## trigonal MnCu3Al6(11-20) surface [P3m1], thickness t = 6.1 Å
MACE-MPA-0 (machine-learned potential) results
γ_surf: 1.18 J m-2

## Mg2TiAu3 [P4/mmm], (101) surface, 6.0 Å film
DFT-PBEsol results
γ_surf: 1.36 J m-2

## tetragonal ZrGaSe(100) surface [P4/nmm], thickness t = 5.5 Å
DFT-PBEsol results
γ_surf: 1.53 J m-2

## orthorhombic VNbO4(100) surface [Cmm2], thickness t = 9.9 Å
optB88-vdW results
remark: doubtful: it includes the strain energy of another functional's geometry
γ_surf: 1.16 J m-2

## orthorhombic LaSe2(100) surface [Immm], thickness t = 6.4 Å
DFT-r2SCAN results
γ_surf: 0.83 J m-2

## rhombohedral Pt2AgB(11-20) surface [R3m], thickness t = 6.0 Å
PET-MAD-S 1.6 (machine-learned potential) results
γ_surf: 1.34 J m-2

## cubic CuAuSn(110) surface [F-43m], thickness t = 6.4 Å
HSEsol results
remark: doubtful: it includes the strain energy of another functional's geometry
γ_surf: 0.91 J m-2

## hexagonal Li2Ba2PSb(11-20) surface [P-6m2], thickness t = 7.0 Å
DFT-HSE06 results
γ_surf: 0.69 J m-2

## RbAu2PSe4 [I222], (010) surface, 12.0 Å film
r2SCAN+SOC results
remark: doubtful: it includes the strain energy of another functional's geometry
γ_surf: 0.11 J m-2

## monoclinic SrSbS2I(010) surface [P21/m], thickness t = 10.5 Å
HISS results
remark: doubtful: it includes the strain energy of another functional's geometry
γ_surf: 0.16 J m-2

## monoclinic Mg2Cd2STe3(010) surface [Cm], thickness t = 8.9 Å
r2SCAN+D4 results
γ_surf: 0.41 J m-2

## rhombohedral Sc2Zr3Zn2(11-20) surface [R3m], thickness t = 4.8 Å
HSE03 results
remark: doubtful: it includes the strain energy of another functional's geometry
γ_surf: 1.47 J m-2

## ZrNiSi [P4/nmm], (001) surface, 6.3 Å film
r2SCAN+rVV10 results
γ_surf: 2.03 J m-2

## rhombohedral SnSi8C(11-20) surface [R3m], thickness t = 3.8 Å
DFT-PBEsol results
γ_surf: 0.73 J m-2

## monoclinic VHf2NbC4(010) surface [C2/m], thickness t = 7.9 Å
DFT-r2SCAN results
remark: doubtful: it includes the strain energy of another functional's geometry
γ_surf: 3.31 J m-2

## tetragonal CdZn2O3(100) surface [I-4m2], thickness t = 9.9 Å
vdW-DF3-opt1 results
remark: doubtful: it includes the strain energy of another functional's geometry
γ_surf: 1.06 J m-2